According to harmonic transition-state theory on optB88-vdW//rev-vdW-DF2, the surface reaction MoO2Br2_ad → MoO2Br_ad + Br_ad on Si-terminated MoSi2(112) (tetragonal phase) in the presence of 8.1 coadsorbed Cl per nm² (simulation cell of 1.24 nm² in the surface plane) (remark: the same calculation in rev-vdW-DF2 missed its lab check on clean surfaces' barriers; the surface itself rearranges; an adsorbed state may be short-lived; the layer has a lower arrangement that the search missed; the barrier may be far too high, as the path may not begin at the reactant's lowest pose; the saddle has no imaginary mode on a rigid slab; the layer rearranges into a higher form than its reference, and a lower one may exist; may include a further rebuilding of the surface; may be too fast, as any rise to the separated fragments isn't counted) has a log10 of the forward rate constant in s⁻¹ (200 °C) of -5.3, a log10 of the forward rate constant in s⁻¹ (300 °C) of -2.4 and a log10 of the forward rate constant in s⁻¹ (400 °C) of -0.4.
At the HSE06 on r²SCAN geometries level, a Ga atom (bonded to 5 O; 2.93 Å from the defect) at interstitial H (charge -1; as H on metal; nearest metals In at 1.8 Å, Ga at 2.4 Å, Ga at 2.9 Å, In at 2.9 Å and Zn at 3.0 Å) in amorphous InGaZnO_x (In/Ga/Zn molar ratio 3/2/1) (remark: such values missed their lab check; a learned potential made the glass; usually not the lowest form at this charge) shows a quadrupole coupling C_Q of ⁷¹Ga of 13.0 MHz.
At the r²SCAN on HSE06 geometries level, Au on Si's site next to Ga on Si's site in diamond cubic Si (space group Fd-3m) (charge -1, spin 1/2, about Cs symmetry, nucleus: Si with 4 Si at 2.32 to 2.36 Å, 4.69 Å from the atom with the most spin, mean of 2 alike) shows a net spin on the atom (in its Voronoi cell) of 0.018 electrons.
At the r²SCAN+rVV10//rev-vdW-DF2 level, Ru(acac)2(CO)2 adsorbed on Ru(10-15) precovered with 5.9 Si per nm² (1.69 nm² cell, acac: acetylacetonate) (remark: the same calculation in rev-vdW-DF2 missed its lab check on clean surfaces) shows an adsorption energy (negative if bound) of -2.40 eV.
At the hybrid DFT (HSE06) level, an O vacancy near the interface of amorphous La2O3 on amorphous SiO2 (0.1 Å into the amorphous SiO2 from interface 2, at a site bonded to 2 La + 1 Si) (remark: one site in one model; shallow levels aren't counted; a nearby site is lower; a lower state of another sort isn't counted; includes a wider rearrangement of the stack) shows a stable charge with the Fermi level at the VBM of amorphous La2O3 of 2 e and a stable charge with the Fermi level at the CBM of amorphous La2O3 of 0.00 e.
At the r²SCAN+rVV10 level, a gain peak (mostly the Mo-O stretch of O bonded to Mo) in the infrared difference spectrum (after less before, reacting groups only, field normal to the surface, 20 cm-1 line width) of the step MoO2Cl2 → MoO2Cl* + Cl* on uncovered GaN(10-10) (lateral cell size 1.0 nm²) (remark: the product may have lower forms) shows a harmonic wavenumber of 1037 cm-1.
According to ωB97M-V/SMD//B3LYP-D4, the second intermediate of the SiF3–N(SiH3)2 cluster (modelling silicon nitride) during hydrolytic cleavage of its Si–N bond in water (4 further explicit waters, in pure water, associative path; at this point: adduct) has a Si-N Wiberg bond order (bond to the leaving group) of 0.73, an intrinsic atomic orbital charge on the central Si of 1.94 e, an intrinsic atomic orbital charge on the leaving N of -1.33 e and a Si-O Wiberg bond order (new bond) of 0.69.
At the HSE06 ΔSCF on r²SCAN geometries level, an In atom (with a share of the trapped electrons; neighbours O at 2.13 and 2.17 Å; nearest metal Ga at 2.98 Å; 1.79 Å from the defect) at an O vacancy (charge 0; the missing O was bonded to 2 In and 2 Ga; nearest metals In at 1.8 Å, Ga at 2.1 Å, Ga at 2.1 Å, In at 2.6 Å and Ga at 3.3 Å) in amorphous indium-gallium oxide (1:2 In:Ga) (remark: not checked against measurements; a learned potential made the glass) shows a core-level In 3d binding-energy shift (relative to its element's mean in the defect-free film) of -0.34 eV.
According to PBEsol on r²SCAN geometries, an added La atom in a-MgSiO3 (q = +1, midgap Fermi level, mean over the most stable site in each supercell) (remark: not checked against measurements; a learned potential made the glass) has a solution energy (against bulk La) of -2.26 eV and a solution energy (against a free La atom) of -7.00 eV.
At the ωB97X-D3(BJ) level, the product complex of the gas-phase ligand exchange W((CH3)3CN)2(N(CH3)2)2 + AlH3 → WH((CH3)3CN)2(N(CH3)2) + AlH2(N(CH3)2) (spin multiplicity 1) shows a Al-N distance (bond that the reaction forms) of 1.92 Å and a Al-N Mayer bond order (bond that the reaction forms) of 0.68.
At the DFT (r2SCAN) level, an O atom (neighbours Zn at 2.04 Å (which has 4 O), Zn at 2.10 Å (4 O), In at 2.15 Å (5 O), In at 2.16 Å (5 O); 3.14 Å from the defect) at an O vacancy with one H 2.0 Å away (charge 0; as H on metal; the missing O was bonded to 2 In and 2 Zn; the metals nearest to the vacant site are In at 2.1 Å, In at 2.2 Å, Zn at 2.2 Å, Zn at 2.4 Å and Zn at 3.4 Å) in amorphous InGaZnO_x (In/Ga/Zn molar ratio 2/1/1) (remark: a learned potential made the glass; it may ionize in a larger cell; this form is never the stable one in HSE06) shows a net s spin on the atom (in its PAW sphere) of 0.007 electrons and a net p spin on the atom (in its PAW sphere) of 0.039 electrons.
At the PBEsol ΔSCF on r²SCAN+rVV10 geometries level, a surface Zn atom (bonded to 2 F and 2 O, and to Cl of the adsorbate; 1.3 Å below the adsorbate-free surface's top heavy atom) beside reacted TiCl4 (split into Cl3Ti (on F, O and Zn) and Cl (on Zn)) on wurtzite ZnO(10-10) fluorinated to 11.9 F/nm² (adsorption density 0.75 nm⁻²) (remark: its lab check passed, but had no case like this; the surface is metastable, as it has a lower form; other products may be lower) shows a core-level Zn 2p3/2 binding-energy shift (relative to the substrate's own line) of 0.58 eV.